When Ba3Sr3Mg3Zn2HgN3 [Pmmm, orthorhombic] is calculated with PBEsol, the mean Hg–neighbor distance (8 nearest neighbors) is 3.414 Å.